Calculated properties

With MACE-MPA-0 (machine-learned potential), we obtain for the (11-20) surface plane of rhombohedral Cu1 Se2 Zn1 in R3m, rhombohedral (3.9 Å film) a surface energy of 0.24 J m-2.

With DFT (r2SCAN), we obtain for orthorhombic O1 Rb1 in Immm, orthorhombic a calculated VBM–CBM gap of 2.28 eV.

With DFT (r2SCAN), we obtain for the (0001) surface plane of beta-Sn3N4 (6.9 Å film) an average nearest-neighbor distance of 2.061 Å, an extent of the slab's atomic coordinates along the surface normal of 7.322 Å and a shortest nearest-neighbor distance of 2.045 Å.

Calculations on a nanosheet of Mo1 Se2 with AM05 yield an electron affinity χ of 3.84 eV.

With DFT-PBEsol, we obtain for vanadium on the tantalum site in orthorhombic C4 Nb3 Ta1 in Pmm2, orthorhombic (1 in 4) a substitution energy of 0.62 eV.

Calculations on the (110) surface of CuAl in P4/mmm (4.1 Å film) with RPBE+D3 yield a calculated VBM–CBM gap of 0.00 eV. Experimentally, bulk CuAl (body-centered orthorhombic) has a band gap of 0 eV (metallic, no gap).

Calculations on a neutral vacancy on the indium sublattice (site 2 of 3) in rhombohedral Ga1 In3 P4 in R3m, rhombohedral (32-atom cell, from the pure elements) with DFT-PBEsol (remark: doubtful) yield a formation energy E_f of 3.88 eV.

Calculations on nitrogen on the carbon site (site 2 of 2) in rhombohedral C1 Ge1 Si2 in R3m, rhombohedral (1 in 8) with PET-MAD-S 1.6 (machine-learned potential) yield a substitution energy of 0.15 eV.

With DFT (r2SCAN), we obtain for beta-PtI2 (remark: doubtful: it includes the strain energy of another functional's geometry) a formation energy of -0.36 eV/atom. As measured, PtI2 (phase not stated) has a formation enthalpy of -17 kJ/mol (298.15 K).

Calculations on the (100) surface plane of β-Ga2O3 (12.1 Å film) with DFT (LDA) yield an ionization energy of 7.39 eV.

With PET-OMAD-S (machine-learned potential), we obtain for SiGe7 in P-43m a Hill-averaged shear modulus GH of 40.81 GPa, an E_Hill of 101.8 GPa, a mixing energy relative to Si and Ge in the Fd-3m structure of 5.315 meV/atom, a Poisson's ratio (Voigt–Reuss–Hill average) of 0.247, an empirically estimated Vickers hardness of 6.162 GPa and a speed of sound (longitudinal, polycrystalline) of 4.942 km s⁻¹.

With LAK, we obtain for silver on the manganese site in rhombohedral Mn1 S1 in R-3m, rhombohedral (1 in 14) a net spin magnetic moment per cell of 4 Bohr magnetons and a largest atomic spin magnetic moment of 4.394 Bohr magnetons.